DFT results

| compound | symmetry | system | functional | V/N [Å³ per atom] |
|---|---|---|---|---|
| Sn3Ge4Se4Te3 | R3m | +0.8% isotropic strain within the (0001) plane | SevenNet-0 (machine-learned potential) | 28.2 |